{"formula": "Hf3Ru2Au", "sg": "P4/mmm", "case": "on the lattice of Hf3Ru2Cu", "xc": "WC", "mean density of states in a window of roughly ±0.2 eV centred on EF [states/eV per atom]": 0.481}
{"formula": "tetragonal GaMnGe", "sg": "P4/nmm, No. 129", "case": "-2.4% (100) biaxial strain", "experiment": "unstrained GaMnGe (Cu2Sb type, P4/nmm): ordered moment 1.66 μB (for Mn, M(I) site)", "xc": "PBEsol", "mean density of states in a window of roughly ±0.2 eV centred on EF [states/eV per atom]": 0.613, "spin polarisation in the vicinity of the Fermi level [%]": -60.43, "maximum local spin moment [Bohr magnetons]": 1.654, "E_strain [meV atom⁻¹]": 10.38, "mean in-plane normal stress in the tension-positive convention [GPa]": -5.535}
{"formula": "orthorhombic Al2ScB2N5", "sg": "Imm2, No. 44", "case": "lattice parameters set to GaAl2B2N5 values", "xc": "HSE06", "wavenumber of the lowest-lying optical phonon at the Brillouin zone centre (negative if imaginary) [cm-1]": 136.3}
{"formula": "B2 InRh", "xc": "PBEsol+DMFT", "maximum dynamically screened moment of a d shell in the paramagnetic state [Bohr magnetons]": 0.089, "largest instantaneous d-shell magnetic moment [Bohr magnetons]": 1.142, "quasiparticle mass enhancement 1/Z": 1.140}
{"formula": "CaAuB", "sg": "P-6m2", "xc": "PBEsol", "mean density of states in a window of roughly ±0.2 eV centred on EF [states/eV per atom]": 0.616, "unscreened plasma energy averaged over polarisation directions [eV]": 6.456, "ωp (basal plane) [eV]": 7.501, "Drude plasma energy ħω_p along the c axis [eV]": 3.537, "directionally averaged resistivity–mean free path product [10⁻¹⁶ Ω m²]": 9.008, "basal-plane resistivity scaling figure of merit (ρ0λ) [10⁻¹⁶ Ω m²]": 7.164}
{"formula": "orthorhombic Ba3SeTe2", "sg": "Immm, No. 71", "xc": "vdW-DF3-opt2", "remark": "without LO-TO splitting", "highest-frequency Γ mode without LO–TO splitting [cm-1]": 115}
{"formula": "orthorhombic Sc3Sb2Se", "sg": "Immm, No. 71", "xc": "optB86b-vdW", "mean density of states in a window of roughly ±0.2 eV centred on EF [states/eV per atom]": 0.391}
{"formula": "trigonal BiTeF", "sg": "P3m1, No. 156", "xc": "SevenNet-l3i5+D3(BJ) (machine-learned potential)", "wavenumber of the lowest-lying optical phonon at the Brillouin zone centre (negative if imaginary) [cm-1]": 101.4}